Crystal & Space group & Functional & Wavenumber of the most intense infrared band [cm⁻¹] & Infrared intensity I$_{IR}$ of the strongest IR-active phonon [km/mol] & sum of IR intensities [km/mol] & ω$_{LO}$,max [cm⁻¹] \\
\hline
Al$_2$Fe$_3$Si$_3$O$_{12}$ & Cc, No. 9 & r²SCAN+U and HSE06 & 876 & 1185 & 14743 & 1041 \\
Er$_2$BaSe$_4$ & Pnma, No. 62 & r²SCAN+rVV10 and r²SCAN & 130 & 277 & 1704 & 221 \\
BaInBF$_6$ & P1, No. 1 & r2SCAN & 1109 & 772 & 3305 & 1158 \\
Na5PuO6 & C2/m & r²SCAN and HSE06 & 510 & 1123 & 4840 & 676 \\
InAgP$_2$O$_7$ & P2$_1$/c, No. 14 & r2SCAN & 1106 & 1557 & 7567 & 1254 \\
Ag3AuF12 & P-1 & PBEsol+U & 484 & 1023 & 3335 & 639 \\
BaAl2O4 & P6322 & r2SCAN & 842 & 1364 & 4232 & 980 \\
scheelite-type ReKO$_4$ & - & r2SCAN & 923 & 949 & 1840 & 972 \\
Sn$_2$TeSe$_6$ & C2/m, No. 12 & r²SCAN+rVV10 and r²SCAN & 74 & 1096 & 3495 & 252 \\
MnZrSe3 & P21/m & r²SCAN+rVV10 and PBEsol+U & 104 & 886 & 2797 & 257 \\
La$_3$ONSe$_2$ & C2/m, No. 12 & r2SCAN & 270 & 1369 & 6305 & 583 \\
HgZn2S3 & Fdd2 & r2SCAN & 239 & 510 & 1837 & 338 \\
Sr2(CN2)F2 & P-3m1 & r2SCAN & 2119 & 1882 & 3348 & 2184 \\
Al$_2$Zn$_3$S$_6$ & R3, No. 146 & r2SCAN & 441 & 940 & 4002 & 482 \\
KPt2Se3 & R-3m & r²SCAN+rVV10 and r²SCAN & 228 & 115 & 293 & 232 \\
C$_8$H$_{10}$K$_4$O$_{13}$ & C2, No. 5 & r²SCAN+rVV10 and r²SCAN & 3463 & 2306 & 18695 & 3485 \\
Ca$_5$Sb$_3$F & I4/mcm, No. 140 & r²SCAN+rVV10 and r²SCAN & 140 & 1026 & 3459 & 330 \\
Ca$_3$Se$_2$S & P$\bar{3}$m1, No. 164 & r²SCAN+rVV10 and r²SCAN & 215 & 994 & 2108 & 318 \\
FeCr2Se4 & C2/m & r²SCAN and PBEsol+U & 251 & 461 & 1313 & 287 \\
chalcopyrite CdGeP$_2$ & I$\bar{4}$2d, No. 122 & r2SCAN & 345 & 429 & 1189 & 393 \\
Ge$_2$SeS & Pmc2$_1$, No. 26 & r²SCAN+rVV10 and r²SCAN & 223 & 334 & 1606 & 323 \\
orthorhombic Ta$_2$Bi$_2$CaO$_9$ & - & r2SCAN & 217 & 2596 & 20468 & 900 \\
α-Ti$_4$Bi$_2$O$_{11}$ & - & r2SCAN & 441 & 3809 & 33789 & 957 \\
YCrTeO6 & P-31c & r²SCAN+U and HSE06 & 473 & 2331 & 6818 & 750 \\